Computed values

hexagonal GaN (P63mc) with Bi substituting for 2.78% of the N atoms (1.2×10²¹ cm⁻³) (periodically repeated neutral dopants, lattice constants fixed at the undoped r2SCAN values, no SOC) was studied in HSE06 on r2SCAN geometries (remark: not checked against measurements), where its calculated mean energy of the second-lowest Bi p level in the gap (above the valence band edge) equals 1.59 eV, its calculated bottom of the second-lowest Bi p level in the gap (above the valence band edge) equals 1.51 eV, its calculated top of the second-lowest Bi p level in the gap (above the valence band edge) equals 1.72 eV, its filling of the second-lowest Bi p level in the gap equals 100 % and its share on Bi of the second-lowest Bi p level in the gap equals 35 %.